Computed values

hybrid DFT (HSE06) gives cubic Y3ScP4 in Pm-3m a computed band gap of 0.00 eV.
DFT (r2SCAN) predicts that monoclinic Lu2HfZrN2O4 in C2 has a formation energy per atom of -3.01 eV atom⁻¹.